Calculated properties

vacancy-compensated Cd-doped Pca2₁ HfO2, Cd on 3.12% of cation sites and vacancies on 1.56% of O sites, stress-free, one quasi-random Hf31CdO63 cell, uniform polarization reversal through the tetragonal structure | r2SCAN meta-GGA (remark: the same calculation in r2SCAN+rVV10 missed its lab check; real films switch at far lower fields) | intrinsic coercive field from the maximum slope of the switching path, forward: 16.4 MV/cm | intrinsic coercive field for backward switching, from the steepest slope of the energy path: 13.6 MV/cm
reaction Ga(SiCl3)Cl2(g) + e⁻ → GaCl2(g) + SiCl3⁺(g) + 2e⁻ | ωB97M-V//ωB97X-D3(BJ) (remark: not checked against measurements) | thermochemical threshold E_th(0 K): 10.62 eV